First-principles data

formula, symmetry, method, remark, bulk elastic modulus [GPa]
ordered AlP0.4As0.4Sb0.2, No. 160, PBEsol, -, 72
Ca2 Cr1 Nb1 O6, No. 14, PET-OMat-S (machine-learned potential), not the ground state, 160
Au2 Mg1 Mn1, No. 123, PBEsol, -, 111
SrPdGa4, Cmcm, PET-OMat-S (machine-learned potential), -, 54
ZrTaAlC, P63mc, PBEsol, -, 168
ordered Al0.5In0.5O, No. 107, SG4, -, 110
Ta2NbWC3, R3m, PET-MAD-S 1.6 (machine-learned potential), -, 263
NaLiAl2Se4, I-4, PET-OMAD-S+D3(BJ) (machine-learned potential), doubtful: it relaxed to a cell whose proportions differ from the given one's by over 8%, 31
Ga2 Mg1 S2 Te2, No. 1, PBEsol, -, 33
Ga2 Pt4 Sr1, No. 136, MACE-MPA-0 (machine-learned potential), -, 130
Co1 Ir1 Rh1 Ta1, No. 2, SevenNet-l3i5 (machine-learned potential), -, 266
Mo1 Nb1 W3, No. 42, MACE-MPA-0 (machine-learned potential), -, 321
Mg6 O8 Ti1, No. 225, PBEsol, -, 140
ordered Ta0.5Nb1.5Se1.5S1.5, No. 6, r2SCAN, -, 78
Ag4 Pd1 Sn1, No. 5, PET-MAD-S 1.6 (machine-learned potential), -, 96
CuSi2P3, Cm, SOGGA, -, 108
Pt1 Sn6 Sr2, No. 164, PBEsol, -, 54
In7AlP8, Fmm2, PBEsol, -, 69
Ni4SnSiO8, F-43m, MACE-MPA-0 (machine-learned potential), -, 181
Cu1 Ru1 Zn2, No. 225, PET-OMat-S (machine-learned potential), -, 150
Co1 Ni5 Rh4, No. 12, PET-OMat-S (machine-learned potential), -, 186
AgAlSSe, Cc, r2SCAN, -, 64
As1 Ba1 Be1 H1, No. 156, HSE06, -, 57
O3 Pt1 Se1, No. 11, rev-vdW-DF2, -, 31
TiNbAl3Pt3, Pmm2, PET-OMAD-S (machine-learned potential), -, 165
Co1 Fe1 Ga1 Si1, No. 216, r2SCAN, -, 236
Fe3Co3Pt2, Fmmm, PBEsol, -, 206
Br2 Ca1 Hg1, No. 166, r2SCAN, -, 9
B1 Ge1 Na1 O4, No. 82, PBEsol, -, 91
Pd1 Pt3 Se8, No. 148, MACE-MPA-0 (machine-learned potential), -, 88
Cu3 Ga8 Ge4, No. 5, PET-OMat-S (machine-learned potential), -, 61
As1 O8 P1 Sc2, No. 38, PBEsol, -, 88